DFT results

PBEsol run on Mg4SnGeSi2N8 (P1), -2% uniaxial strain along [001] finished: electron effective mass m* = 0.29 m₀
r2SCAN run on ordered Sc0.25In0.75N (Pm, monoclinic) finished: electron effective mass m* = 0.16 m₀